Simulation summary

SiH2CH3 on Si-terminated CoSi2(111) with 0.7 iPr-DAD nm⁻² preadsorbed, 1.49 nm² cell, iPr-dad: 1,4-diisopropyl-1,4-diazabutadiene by rev-vdW-DF2 -> net Bader charge of the adsorbate 0.00 e, ΔΦ (after minus before adsorption) 0.03 eV, highest harmonic vibrational frequency of the adsorbate 3021 cm-1
gaseous FeO2, name: iron dioxide by CCSD(T)//ωB97X-D3(BJ) (remark: a ground state's spin is unsure) -> adiabatic EA 2.48 eV
TaN (space group Fm-3m), unsupported (100) film with a thickness of 0.66 nm, made, number of atomic layers: 3, T: 300 K, transport axis: [011] by PBEsol + non-self-consistent spin-orbit coupling on rescaled r2SCAN geometries (remark: not checked against measurements) -> ballistic electrical conductance per unit width with a rigid -0.2 eV shift of the Fermi level 13.1 G₀/nm, ballistic electrical conductance per unit width with a rigid -0.1 eV shift of the Fermi level 13.5 G₀/nm, ballistic electrical conductance per unit width with a rigid +0.1 eV shift of the Fermi level 13.8 G₀/nm, ballistic electrical conductance per unit width with a rigid +0.2 eV shift of the Fermi level 13.5 G₀/nm
otherwise unpassivated Ge(001)-(2×1), reaction BCl* → B* + Cl* (decomposition of an adsorbed fragment; the group's Cl moves to a surface Ge atom that is two bonds from its site) bridging the two atoms of one dimer (Ge and Ge), 2.56 nm² slab cell by transition-state theory on rev-vdW-DF2//r2SCAN+rVV10 (remark: r2SCAN+rVV10 missed its lab check on barriers) -> log10 of the rate coefficient for crossing the barrier, in s⁻¹, at 300 °C 3.3, log10 of the rate coefficient for crossing the barrier, in s⁻¹, at 400 °C 4.7, log10 of the rate coefficient for crossing the barrier, in s⁻¹, at 500 °C 5.7
Si at the interface of a Σ13 (510)[001] symmetric tilt bicrystal of fcc Al, Al-site substitution, solute areal density 0.82 nm⁻² by LAK + Landauer transport (remark: the same calculation in r2SCAN missed its lab check on pure metals' clean boundaries; may not be converged) -> ΔRA relative to the clean boundary -0.005 fΩ m², RA product 0.300 fΩ m², average reflection probability R 30.0 %, area-normalized Landauer conductance 1.000 ×10¹⁵ S/m²
second transition state in the aqueous cleavage of the Ge-O bond of GeH(GeH3)2-OH (a cluster model of germanium) by water, 3 further explicit waters, in pure water, associative path; at this point: Ge-O breaks and 2 H transfers by ωB97M-V/SMD//B3LYP-D4 -> Wiberg index of the scissile Ge–O bond to the leaving group 0.27, intrinsic atomic orbital (IAO) charge on the Ge center 0.51 e, partial charge on the leaving oxygen from intrinsic atomic orbital analysis -0.73 e
the aqueous cleavage of the Si-Si bond of SiH(SiH3)F-SiH3 (a cluster model of silicon) by NH2O⁻, 3 further explicit waters, etchant at 1 mol/L, associative path by PBE0-D3(BJ)/SMD//B3LYP-D4 (remark: this method missed its lab check) -> complexation free energy at 25 °C (reactant complex minus separated reactants) 23.4 kJ/mol, relative free energy ΔG of the adduct IM1 at 25 °C (separated reactants taken as zero) -33.7 kJ/mol, relative Gibbs energy ΔG of INT2 (bond cleaved, incoming group bound to the central atom, 25 °C, separated reactants as zero) 15.1 kJ/mol, TS3 free energy referenced to the free reactants (Si-O bond making, 25 °C) 27.3 kJ/mol, relative free energy ΔG of the bond-cleaved intermediate Int3 bearing a new group on the centre at 25 °C (separated reactants taken as zero) 23.6 kJ/mol, ΔG of the product complex vs. separated reactants (25 °C) -108.7 kJ/mol
wurtzite ZnO (space group P63mc), Pd on Zn's site, charge +1, spin 3/2, about C3v symmetry, nucleus: O with 4 Zn at 1.95 to 1.98 Å, 4.99 Å from the atom with the most spin, mean of 6 alike by PBEsol on HSE06 geometries -> ¹⁷O isotropic hyperfine coupling constant -0.88 MHz, A_dip(¹⁷O) (A∥ = A_iso + 2A_dip) -0.80 MHz, ¹⁷O quadrupole coupling constant -0.33 MHz, spin density integrated over the atom's Voronoi cell 0.013 electrons
amorphous oxide with a metal composition of In:Ga:Zn = 2:3:1, Ga atom (bonded to 4 O at 1.80 to 1.92 Å) (the lower in coupling of 2 such), quenched sample no. 3, free of defects by r²SCAN (remark: such values missed their lab check; a learned potential made the glass) -> ⁷¹Ga quadrupole coupling constant (C_Q) 19.0 MHz, EFG asymmetry parameter η 0.75
Si, point defect Rh_Si, neutral charge state with 1 unpaired electron by PBEsol (partly with r2SCAN force constants) + T-matrix (remark: not checked against measurements; leaves out scattering by the defect's spin or reorientation; rough, as its electronic state depends on the k-points) -> lowest-lying phonon scattering resonance frequency, phase-shift derived, sharp or broad 1.8 THz
free-standing ZrO2 slab (parent phase: polar orthorhombic Pca21, orientation: (011), cation layers: 4), c as the polar axis, uptake of 3 H2O per surface plus transfer of 1 H⁺ from the positive to the negative surface, cell area 38 Å² by r2SCAN+rVV10 (remark: not checked against measurements) -> surface energy σ (mean of both faces, relative to the crystal and free H2O at 0 K) -0.13 J m-2, energy with respect to the bulk monoclinic (P21/c) phase and isolated H2O at 0 K -43.4 meV per cation
NbAl3 (space group I4/mmm), point defect Ca_Al, lowest-energy inequivalent site by optB86b-vdW on r2SCAN geometries (remark: not checked against measurements) -> heat of solution of calcium (references: bulk Ca and bulk Al) 2.20 eV
monoclinic HfO2 (space group P2_1/c), nearest-neighbor Sr_Hf–S_O pair, charge -1, spin 1/2, on the O site with 3 Hf at a mean 2.08 Å, about C1 symmetry, nucleus: Hf with 7 O at 2.06 to 2.25 Å and 1 S at 2.73 Å, 2.73 Å from the atom with the most spin by HSE (remark: this charge is never the stable one; the isotropic part lacks core polarization) -> A_iso(¹⁷⁷Hf) -11.3 MHz, dipolar ¹⁷⁷Hf hyperfine coupling constant T (A∥ = a_iso + 2T) 0.32 MHz
amorphous In-Zn oxide (In:Zn = 1:3), O atom (bonded to 2 In and 2 Zn; 3.09 Å from the defect) at interstitial H (charge +1; as a hydroxyl; nearest metals Zn at 2.4 Å, In at 2.5 Å, Zn at 2.5 Å, In at 2.6 Å and Zn at 3.0 Å) by r²SCAN (remark: not checked against measurements; a learned potential made the glass; without the cell's charged background, about 0.2 eV higher per unit of positive charge; with the core hole its sign may differ) -> initial-state oxygen 1s core-electron binding energy minus its mean value in the film without defects 0.23 eV, change in the atom's initial-state O 1s binding energy on introducing the defect 0.28 eV
HfO2/SiO2 on strained Si0.75Ge0.25(001) with the in-plane lattice constant of Si, Si atom (bonded to 1 N at 1.84 Å, 2 Si at 2.38 to 2.49 Å and 1 Ge at 2.53 Å; bonded to the added N; 1.8 Å into the Si0.75Ge0.25 from the Si0.75Ge0.25/SiO2 interface at the channel's upper face) at N on Si's site with added H (charge 0; 3.2 Å into the Si0.75Ge0.25 from the Si0.75Ge0.25/SiO2 interface at the channel's upper face) in a stack by HSE (remark: one small model of the interface; the alloy is an ordered stand-in) -> ground-state Si partial charge from intrinsic atomic orbitals 0.27 e
in-plane S_Se + V_Se pair in a suspended 2H-WSe2 monolayer by rev-vdW-DF2 (remark: a lower bound, as the guest's own compounds aren't counted; not checked against measurements) -> E_form (neutral, W-rich, α-S reservoir) 0.71 eV, E_form (neutral, Se-rich, α-S reservoir) 2.19 eV